First-principles data

r2SCAN on r2SCAN+rVV10 geometries gives an O atom (bonded to Mo; one of 2 alike) of intact adsorbed MoO2Cl2 on Si₀.₅Ge₀.₅(100) with OH and H coadsorbed at the Si and Ge sites, respectively, of every dimer, on alternate sides of the row (coverage 0.82 per nm²) (remark: one random arrangement of the alloy; at best metastable, as a reacted form is lower) a ground-state QTAIM charge of O of -0.73 e and a spread of the O 1s initial-state shifts across like atoms (highest minus lowest) of 0.11 eV.

scalar-relativistic r2SCAN gives an isolated Mg⁰–Mn⁰ atom pair (lowest electronic state found, classical scattering by the repulsive part of the potential, Mn striking Mg at rest, by laboratory energy) (remark: not checked against measurements) a cross-section for nuclear stopping at an energy of 326 eV of 409 eV Å², a cross-section for nuclear stopping at an energy of 978 eV of 683 eV Å², a cross-section for nuclear stopping at an energy of 3260 eV of 1030 eV Å² and a cross-section for nuclear stopping at an energy of 9781 eV of 1410 eV Å².

HSE06 + transition-state theory with a kT/h prefactor gives a near-interface As dangling bond backed by Al, Ga and In (one each) in an Al₂O₃ on As-terminated In₀.₅Ga₀.₅As(001) stack (1.1 Å into the In0.5Ga0.5As from interface 1, the upper As-terminated (001) face of In0.5Ga0.5As against Al2O3, total charge +1, reaction: As-H → bare As + H in a nearby bond) (remark: one path at one site in one model; the bonds that change differ from those named; may include a change elsewhere in the stack; not checked against measurements) a decadic logarithm of the ZPVE-corrected rate constant of the reverse reaction in s⁻¹ at 125 °C of 5.4 and a decadic logarithm of the ZPVE-corrected rate constant of the reverse reaction in s⁻¹ at 400 °C of 8.7.

LDA on r2SCAN+rVV10 geometries predicts that Pmn21-HfO₂ (polar orthorhombic) as a freestanding (011) slab 5 cation layers thick (indexed on a 3.4 × 5.1 × 3.8 Å cell, 1×2 cell, with 1 × (O²⁻ added on the positive face and O²⁻ taken off on the negative face) per 87 Å² cell) (remark: not checked against measurements; includes the effect of the field from its faces' net charge; it may have no barrier to the lower form; only metastable) has a slab energy in excess of the bulk crystal divided by the total area of both surfaces of 1.471 J m-2 and a ΔE vs. bulk monoclinic (P21/c) of 499.9 meV per cation.

LAK on r2SCAN geometries gives a Zn atom (neighbours O at 1.90, 1.92 and 1.94 Å; nearest metal In at 2.64 Å; 3.81 Å from the defect) at an O vacancy (charge +1; the missing O was bonded to 3 In and 1 Zn; nearest metals In at 2.3 Å, In at 2.4 Å, Zn at 2.5 Å, In at 2.8 Å and Ga at 3.0 Å) in amorphous In-Ga-Zn oxide (In:Ga:Zn = 2:1:3) (remark: a learned potential made the glass; this form is never the stable one in HSE06) a s-orbital spin population in the atom's PAW sphere of 0.005 electrons, an atomic p spin population (PAW sphere) of 0.035 electrons and a net spin of d character in the atom's projector augmented-wave sphere of 0.033 electrons.

rev-vdW-DF2 gives CN dissociation (CN* → C* + N*) on Mo(110) with atomic oxygen preadsorbed at 10.7 nm⁻² (1.12 nm² cell) (remark: the layer has a lower arrangement that the search missed; the barrier may be far too high, as the path may not begin at the reactant's lowest pose; the surface itself rearranges; the layer rearranges into a higher form than its reference, and a lower one may exist) a C–N distance in the transition state, breaking bond of 1.75 Å, a magnitude of the TS imaginary frequency with the slab atoms held fixed of 407 1/cm, a net Bader charge on the adsorbate in the activated complex of -1.94 e and a zero-point energy contribution to the forward activation barrier of -0.05 eV.

hybrid DFT (HSE06) predicts that P_Si–O_C in 4H-SiC (4H polytype, charge +2, spin 1/2, on the hexagonal site of C and the quasi-cubic site of Si, about Cs symmetry, nucleus: C with 1 P at 1.78 Å and 3 Si at 1.91 to 1.93 Å, 1.78 Å from the atom with the most spin, mean of 3 alike) has a ¹³C Fermi contact term a of 6.94 MHz, a b(¹³C) (where A∥ = a + 2b) of 6.64 MHz, a Voronoi spin population of the atom of 0.060 electrons, a s-orbital spin population in the atom's PAW sphere of 0.002 electrons and a PAW-sphere p spin population of the atom of 0.026 electrons.

DFT (PBEsol) predicts that Al-doped polar orthorhombic Hf₀.₅Zr₀.₅O₂ (Pca2₁) with Al on 6.25% of cation sites and charge-compensating vacancies on 1.56% of O sites ((001) film at -3% biaxial strain, one quasi-random Hf15Zr15Al2O63 cell, uniform polarization reversal with the polar and spacer layers swapping roles) (remark: not checked against measurements) has a ferroelectric switching barrier of 51.4 meV per formula unit, an energy difference between the reversed and initial states at fixed dopant positions of 35.4 meV per formula unit and a Psp (half the switching charge along c) of 53.4 μC/cm².

r2SCAN molecular dynamics predicts that the O knock-on in Al₂O₃ (corundum structure, bonded to 4 Al, 190-atom cell at 0 K, kicked about 3° off [10-10], 39° from pointing at a bonded neighbour, on a line that passes 0.2 Å from the O atom 2.9 Å ahead) has a maximum excursion d_max of the primary knock-on atom (PKA) following a recoil of 11.9 eV of 1.31 Å, a maximum excursion d_max of the primary knock-on atom (PKA) following a recoil of 14.3 eV of 1.45 Å, a maximum excursion d_max of the primary knock-on atom (PKA) following a recoil of 17.2 eV of 1.63 Å, a maximum excursion d_max of the primary knock-on atom (PKA) following a recoil of 20.6 eV of 1.88 Å, a maximum excursion d_max of the primary knock-on atom (PKA) following a recoil of 24.8 eV of 2.52 Å and a maximum excursion d_max of the primary knock-on atom (PKA) following a recoil of 29.7 eV of 3.25 Å.

RPBE//r2SCAN+rVV10 gives the reaction O-H* + Si(nPr)Cl3 → O-SiCl3* + C3H8 (first ligand exchange) on α-cristobalite SiO₂(101) with 4.9 single Si-OH groups per nm² (1.63 nm² cell) (remark: not checked against measurements) an energy of adsorption before reaction, with negative values for bound states of 0.35 eV, an overall reaction energy, from separated reactants to separated products of -0.90 eV, an energy of the separated products relative to the separated reactants, at the best site found of -0.87 eV, an E(adsorbed products) − E(separated reactants), before desorption of -0.58 eV and a desorption energy of the gaseous product of -0.32 eV.

DFT (r2SCAN) predicts that Cᵢ in β-Si₃N₄ (space group P6₃/m) (charge +1, C1 symmetry, local vibrational mode: the highest of 2, mainly a stretch of N-C) has a harmonic vibrational frequency shift on substituting ¹³C for the defect's ¹²C of -31.6 1/cm and a ν_harm(¹⁵N) − ν_harm(¹⁴N) for substitution of one N at a distance of 1.36 Å from the defect C of -16.8 1/cm.

r2SCAN + harmonic transition-state theory predicts that Cᵢ migration in tetragonal AlTi (space group P4/mmm) (in the fastest direction, within the (001) plane, under 1 bar each of CH4 and H2, as if the solution stayed dilute and no compound formed) (remark: not checked against measurements; run without spin, though r2SCAN would give the crystal moments; reaching this path from the most stable site may cost more; beyond the dilute limit, so only a formal value) has a base-10 logarithm of the permeability in atoms per meter per second at 100 °C of -8.9, a base-10 logarithm of the permeability in atoms per meter per second at 400 °C of 7.4 and a base-10 logarithm of the permeability in atoms per meter per second at 800 °C of 15.4.

RPBE on r2SCAN+rVV10 geometries predicts that one Ga atom on free-standing monolayer GaS with one S vacancy in the upper face (remark: not checked against measurements) has a penetration barrier from above, relative to the landing site of 2.45 eV, an Ea for penetration of the sheet from below, from the landing site of 2.37 eV and a ΔE‡ for passage through the sheet from the most stable site of 1.98 eV.

DFT (r2SCAN) gives a Ga atom (with a share of the trapped electrons; neighbours O at 1.89, 1.93 and 1.94 Å; nearest metal Zn at 2.82 Å; 1.9 Å from the defect) at an O vacancy (charge 0; the missing O was bonded to 2 In, 1 Ga and 1 Zn; nearest metals Zn at 1.8 Å, Ga at 1.9 Å, In at 2.6 Å, In at 2.6 Å and Ga at 3.3 Å) in InGaZnO₄ (amorphous, low density, 4.75 g/cm³) (remark: such values missed their lab check; a learned potential made the glass; the sign means little, as η is near 1) a ⁷¹Ga quadrupole coupling constant (C_Q) of 12.3 MHz and an EFG tensor asymmetry of 0.92.

rev-vdW-DF2 gives In substituting for W in free-standing monolayer 2H-WS₂ (remark: a lower bound, as the guest's own compounds aren't counted; not checked against measurements) a W-rich formation energy for charge state q = 0, with indium supplied from solid In of 5.32 eV and a S-rich formation energy for charge state q = 0, with indium supplied from solid In of 2.83 eV.

ωB97X-D3(BJ) gives the gas-phase ligand exchange TiBr4 + SiCl4 → TiBr3Cl + SiBrCl3 an internuclear separation of the reacting Ti–Br bond in the first reactant of 2.30 Å, a Mayer bond index for the Ti-Br bond that reacts in the first reactant of 1.24, a Hirshfeld charge q_Ti in reactant 1 of 0.30 e, a Si–Cl bond length (reacting bond, second reactant) of 2.02 Å, a Mayer bond order of the second reactant's reacting silicon–chlorine bond of 1.25 and a Hirshfeld charge on Si in the second reactant of 0.34 e.

r2SCAN+rVV10//rev-vdW-DF2 predicts that the reaction Al(C2H5)(MeCp)* → Al(C2H5)* + (MeCp)* on Al/Sc-terminated Al3Sc(111) (remark: this method puts whole depositions too far uphill) has a reaction energy with each species adsorbed separately of -0.89 eV.

LC-ωPBE-D3(BJ)/SMD//B3LYP-D4 predicts that the Si–F bond-breaking reaction of Si(OH)₃-F with NH₃ in water (3 further explicit waters, etchant at 1 mol/L, associative path) (remark: this method missed its lab check) has a G(reactant complex) − G(separated reactants) at 25 °C of 15.3 kJ mol⁻¹, a Gibbs free energy of the first transition state (Si-N bond formation) relative to the separated reactants at 25 °C of 42.1 kJ mol⁻¹, a Gibbs free energy of the intermediate (adduct) relative to the separated reactants at 25 °C of 17.6 kJ mol⁻¹, a Gibbs free energy of TS2 (Si–F bond cleavage) relative to the separated reactants at 25 °C of 70.7 kJ mol⁻¹ and a product-complex free energy at 25 °C, referenced to the free reactants of 62.3 kJ mol⁻¹.

ωB97M-V//ωB97X-D3(BJ) gives the gas-phase dissociative electron attachment e⁻ + 1-C6H12 → CH2CHCH2CH2CH2 + CH3⁻ (parent molecule: 1-hexene) (remark: not checked against measurements) a thermochemical onset at 0 K of 3.73 eV.

r2SCAN with half a core hole predicts that an O atom (of a hydroxyl; neighbours In at 2.19 Å (which has 6 O), In at 2.20 Å (6 O); H at 0.983 Å; 0.98 Å from the defect) at interstitial H (charge +1; as a hydroxyl; nearest metals In at 2.4 Å, In at 2.8 Å, In at 2.8 Å, In at 2.9 Å and Ga at 3.0 Å) in amorphous oxide with a metal composition of In:Ga:Zn = 4:1:1 (1 eV broadening, energy scale calibrated to ZnO's measured peak) (remark: such values missed their lab check; a learned potential made the glass) has an O K-edge onset energy (σ = 0.25 Mb) of 532.85 eV, an O K-edge absorption centroid position in the 528–548 eV window of 539.69 eV, a 1st peak energy in O K-XANES (of 2 peaks) of 534.4 eV and an O K-edge XAS peak position (peak 2 of 2) of 539.6 eV.

hybrid DFT (HSE06) predicts that amorphous Ga₂O₃ containing an H_i defect (180-atom sample no. 3, Fermi level at the conduction band minimum, against ½H2) (remark: a learned potential made the glass; not checked against measurements; includes a lasting rearrangement of the glass) has an E_form at the most stable site (OH beside 2 trapped e⁻, q = -1) of 0.08 eV.

HSE06 on r2SCAN geometries gives an O atom (neighbours Ga at 1.91 Å (which has 4 O), In at 2.05 Å (4 O), In at 2.19 Å (5 O); 3.4 Å from the defect) at an O vacancy holding one H (charge 0; as H on metal; the missing O was bonded to 3 In and 1 Ga; nearest metals In at 1.6 Å, Ga at 2.2 Å, In at 2.3 Å, In at 3.3 Å and Ga at 3.6 Å) in amorphous ternary oxide containing indium and gallium in a mole ratio of 1 to 1 (remark: not checked against measurements; a learned potential made the glass; this form is never the stable one in HSE06) a ¹⁷O Fermi contact term of -36.6 MHz, a ¹⁷O hyperfine tensor eigenvalue closest to zero of -25.1 MHz, an intermediate-magnitude principal component of the oxygen-17 hyperfine interaction of -25.5 MHz and a ¹⁷O HFC tensor principal value of greatest magnitude of -59.3 MHz.

r2SCAN+rVV10 gives the tetragonal P42/nmc phase of Hf₀.₅Zr₀.₅O₂ with Si on 3.12% of the cation sublattice and charge-uncompensated vacancies on 3.12% of the O sublattice (stress-free, one quasi-random Zr16Hf15SiO62 cell) a CN_eff(Si) of 4.0, an average bond length lav of Si of 1.673 Å, a CN_eff(Hf) of 6.5, an average bond length lav of Hf of 2.131 Å, a CN_eff(Zr) of 6.4 and an average bond length lav of Zr of 2.153 Å.

transition-state theory on r2SCAN+rVV10 (no better than guessing on published processes) gives the initial uptake of RuO4 after the inhibitor 3-hexyne (100 Pa; a full layer wherever it stays) on clean Ru(0001) compared with amorphous SiO₂ with an OH density of 4.1 nm⁻² (precursor at 10 Pa) (remark: this method missed its lab check on sticking probabilities; first steps on ideal surfaces, not a film's selectivity; one patch of a glass that a learned potential made; the limits are for a further step that takes 1 s or no time; the slab has a lower form; this approach missed its lab check on selectivity; uptake on Ru(0001) is rough) a log10 uptake-rate ratio, Ru(0001) over SiO₂, at 150 °C (lower bound) of 11.3, a log10 uptake-rate ratio, Ru(0001) over SiO₂, at 250 °C (lower bound) of 10.0, a log10 uptake-rate ratio, Ru(0001) over SiO₂, at 350 °C (lower bound) of 9.1, an upper bound on log10 of the uptake-rate ratio, Ru(0001) to SiO₂, at 150 °C of 23.4, an upper bound on log10 of the uptake-rate ratio, Ru(0001) to SiO₂, at 250 °C of 22.0 and an upper bound on log10 of the uptake-rate ratio, Ru(0001) to SiO₂, at 350 °C of 21.1.

PW6B95-D3(BJ)//ωB97X-D3(BJ) gives the reactant-side complex (MoCl₅ + SiF(OSiH₃)₃ → MoCl₄F + SiCl(OSiH₃)₃, gas phase) (doublet; second reactant: a molecular model of a fluoride; surface modeled: silica) (remark: not checked against measurements) a H(298 K) − ΣH(free reactants, 298 K) of -43.0 kJ mol⁻¹.

ωB97M-V/C-PCM//B3LYP-D4 predicts that water-induced In–N bond scission in aqueous In(OH)F(H₂O)-NHIn(OH)₂(H₂O) (a molecular model of InN) (3 further explicit waters, in pure water, hydrolysis) (remark: this method missed its lab check; the change with temperature is unreliable; the metal has fewer neighbors than in many solids, so may react far more easily than its film; the metal may hold too few waters; ωB97M-V's barriers on metals are below measured ones; forms with a further bridge, which can be much lower, were left out) has a common logarithm of the transition-state theory (TST) rate per bond per second in pure water at 80 °C of 2.3 and a common logarithm of the transition-state theory (TST) rate per bond per second in pure water at 160 °C of 4.2.

LAK on r2SCAN geometries gives an In atom (neighbours O at 2.08, 2.14, 2.17, 2.17 and 2.23 Å; nearest metal Ga at 3.14 Å; 4.77 Å from the defect) at an O vacancy holding one H (charge 0; as H on metal; the missing O was bonded to 2 Ga; nearest metals Ga at 1.6 Å, Ga at 1.9 Å, Ga at 2.6 Å, In at 3.2 Å and Ga at 3.5 Å) in amorphous In-Ga oxide (In:Ga = 1:2) (remark: a learned potential made the glass; it may ionize in a larger cell; this form is never the stable one in HSE06) a s-orbital spin population in the atom's PAW sphere of 0.003 electrons, an atomic p spin population (PAW sphere) of 0.001 electrons and a net spin of d character in the atom's projector augmented-wave sphere of 0.000 electrons.

RPBE//rev-vdW-DF2 predicts that Ir(111) slab carrying adsorbed Ir(cyclo[C(CHCH₃)CHCHCHCH]) (remark: the same calculation in rev-vdW-DF2 missed its lab check) has an E_form (ref. Ir(s), CH₄(g), H₂(g)) of 8.58 eV.

CCSD(T)//ωB97X-D3(BJ) gives the gas-phase DEA reaction IrOBr₂ + e⁻ → IrBr₂⁻ + O (remark: not checked against measurements; some of this molecule's thresholds have a large triples correction; includes a large, rough spin-orbit shift) a thermochemical onset at 0 K of 1.19 eV.

ωB97M-V/SMD//B3LYP-D4 predicts that the first transition state in the aqueous cleavage of the Si-O bond of Si(OSiH3)2(CH3)-OSiH3 (a cluster model of a low-k organosilicate) by H2O2 (keeping its O-O bond) (3 further explicit waters, etchant at 1 mol/L, associative path; at this point: Si-O forms and 2 H transfers) has a Si(central)–O(leaving) Wiberg index of 0.65, a q_IAO(central Si) of 1.75 e, an IAO-derived partial atomic charge on the O being displaced of -0.99 e and a Wiberg bond index of the forming Si–O bond of 0.45.

r2SCAN + harmonic transition-state theory gives a Si dangling bond (backed by two Si and one O) near the interface of SiO2 on Si0.75Ge0.25(001) strained to Si (0.7 Å into the Si0.75Ge0.25 from interface 2, total charge -1, reaction: Si-H → H in one of that atom's back bonds) (remark: one path at one site in one model; a carrier stays in the bands, so the reacting atoms have another charge; only H's modes are counted, with one too many at the saddle; no tunnelling; the same calculation in HSE06 missed its lab check) a KIE (kH/kD) of the forward reaction at 125 °C of 1.4 and a KIE (kH/kD) of the forward reaction at 400 °C of 1.2.

r2SCAN+rVV10 gives an In₂S₃ monolayer in the α-In₂Se₃ structural family (at -1% biaxial strain, uniform polarization reversal at fixed lattice, starting with the fourfold metal below and sixfold above, s is the path length over all atoms) (remark: not checked against measurements) an electrostatic potential discontinuity Δφ(s = 0.38 Å), upper vacuum minus lower of -1.62 V, an electrostatic potential discontinuity Δφ(s = 0.68 Å), upper vacuum minus lower of -1.53 V, an electrostatic potential discontinuity Δφ(s = 0.99 Å), upper vacuum minus lower of -1.37 V, an electrostatic potential discontinuity Δφ(s = 1.4 Å), upper vacuum minus lower of -1.08 V, an electrostatic potential discontinuity Δφ(s = 1.95 Å), upper vacuum minus lower of -0.53 V and an electrostatic potential discontinuity Δφ(s = 2.39 Å), upper vacuum minus lower of -0.02 V.